Task: estimate the r2SCAN result for Sc$_{3}$Ca$_{2}$Ge$_{4}$ in No. 62.
Answer: mean E$_{vac}$ for a set of vacancies 1.50 eV